Calculated properties

## SrCaS2O8 in R-3, -1.6% uniaxial strain along [0001]
DFT-HSE06 results
electron effective mass m*: 0.48 m0

## Ga6AsSb5 in C222, #21
DFT-r2SCAN results
hole conductivity effective mass (directional harmonic mean): 0.057 m0

## PdPt5Mo4 in P4/mmm, #123
PET-MAD-S 1.6 (machine-learned potential) results
enthalpy of formation: -0.29 eV per atom

## Co2Cr in Cmcm, #63, +2% biaxial strain in the (001) plane
DFT-r2SCAN results
unit cell dimension a: 2.507 angstrom
b-axis length: 13.04 angstrom
lattice parameter c: 3.884 angstrom
mass per unit volume: 8.887 g cm⁻³
mean nearest-neighbour (NN) spacing: 2.420 angstrom
minimum first-shell distance around Cr: 2.422 angstrom